{"compound": "Cs3Fe2F9", "space_group": "P63/mmc", "method": "r2SCAN+U", "bulk modulus B_0 [GPa]": 25}